Calculated properties

formula	space group	functional	result
AgPdO2	P2/m	r²SCAN	band gap pressure coefficient -15.2 meV/GPa; computed volume deformation potential of the band gap aV 2.00 eV; computed slope of the minimum direct gap vs. ln(V/V0) 0.72 eV; bulk modulus of elasticity 132 GPa
tachyhydrite (CaMg2Cl6·12H2O)	-	r2SCAN+rVV10	band gap pressure coefficient 193 meV/GPa; computed volume deformation potential of the band gap aV -2.82 eV; computed slope of the minimum direct gap vs. ln(V/V0) -2.91 eV; bulk modulus of elasticity 14.6 GPa
Ba8In6O17	C2/m	r²SCAN	band gap pressure coefficient -40.8 meV/GPa; computed volume deformation potential of the band gap aV 3.38 eV; computed slope of the minimum direct gap vs. ln(V/V0) 3.38 eV; bulk modulus of elasticity 82.8 GPa
ScGe2TaO8	I-4m2	r²SCAN	band gap pressure coefficient 22.7 meV/GPa; computed volume deformation potential of the band gap aV -4.97 eV; computed slope of the minimum direct gap vs. ln(V/V0) -6.16 eV; bulk modulus of elasticity 219 GPa
CaGa2As2	R-3m	r²SCAN	band gap pressure coefficient 14.1 meV/GPa; computed volume deformation potential of the band gap aV -0.88 eV; computed slope of the minimum direct gap vs. ln(V/V0) -4.46 eV; bulk modulus of elasticity 61.9 GPa
Ba2MgAsP	Cmc21	r2SCAN+rVV10	band gap pressure coefficient -19.8 meV/GPa; computed volume deformation potential of the band gap aV 0.80 eV; bulk modulus of elasticity 40.3 GPa
Tl2Zr3OF12	R-3m	r²SCAN	band gap pressure coefficient -18.6 meV/GPa; computed volume deformation potential of the band gap aV 1.15 eV; computed slope of the minimum direct gap vs. ln(V/V0) 1.32 eV; bulk modulus of elasticity 61.8 GPa
BaHgS2	Pmc21	r2SCAN+rVV10	band gap pressure coefficient 0.1 meV/GPa; computed volume deformation potential of the band gap aV 0.00 eV; computed slope of the minimum direct gap vs. ln(V/V0) 0.04 eV; bulk modulus of elasticity 42.3 GPa
Ge3TeSe2	Cmc21	r2SCAN+rVV10	band gap pressure coefficient -283 meV/GPa; computed volume deformation potential of the band gap aV 4.12 eV; computed slope of the minimum direct gap vs. ln(V/V0) 3.13 eV; bulk modulus of elasticity 14.6 GPa
Sr3In2P4	C2/c	r2SCAN+rVV10	band gap pressure coefficient -11.9 meV/GPa; computed volume deformation potential of the band gap aV 0.60 eV; bulk modulus of elasticity 50.2 GPa
C14H9BrN2	P21	r2SCAN+rVV10	band gap pressure coefficient -98.9 meV/GPa; computed volume deformation potential of the band gap aV 1.28 eV; computed slope of the minimum direct gap vs. ln(V/V0) 1.01 eV; bulk modulus of elasticity 12.9 GPa
La2Cu2O5	Pbam	r²SCAN	band gap pressure coefficient -10.9 meV/GPa; computed volume deformation potential of the band gap aV 1.47 eV; volume dependence of the magnetic moment, ∂ln m/∂ln V 0.26; bulk modulus of elasticity 135 GPa
CsIr(SO4)2	C2/m	r²SCAN	band gap pressure coefficient 9.6 meV/GPa; computed volume deformation potential of the band gap aV -0.32 eV; computed slope of the minimum direct gap vs. ln(V/V0) -0.30 eV; bulk modulus of elasticity 33.6 GPa
Ba5Y8Mn4O21	I4/m	r2SCAN+U	band gap pressure coefficient -29.2 meV/GPa; computed volume deformation potential of the band gap aV 3.60 eV; computed slope of the minimum direct gap vs. ln(V/V0) 3.62 eV; volume dependence of the magnetic moment, ∂ln m/∂ln V 0.05; bulk modulus of elasticity 123 GPa
BaCu2Te2	Pnma	r2SCAN+rVV10	band gap pressure coefficient -39.0 meV/GPa; computed volume deformation potential of the band gap aV 2.14 eV; computed slope of the minimum direct gap vs. ln(V/V0) 1.96 eV; bulk modulus of elasticity 54.7 GPa
Sr2Sb2O2S3	C2/m	r²SCAN	band gap pressure coefficient -23.6 meV/GPa; computed volume deformation potential of the band gap aV 1.10 eV; computed slope of the minimum direct gap vs. ln(V/V0) 0.28 eV; bulk modulus of elasticity 46.5 GPa